Computed values

tantalum substituting for copper at the Σ5 (310)[001] symmetric tilt grain boundary in θ-CuAl2 (solute concentration at the boundary of 1 atom/0.91 nm²) was studied in PBEsol (remark: not checked against measurements; a lower, rearranged form isn't counted), where its min E_seg vs. substitutional solute in bulk CuAl2 (E_seg < 0: segregation favored) equals -0.39 eV.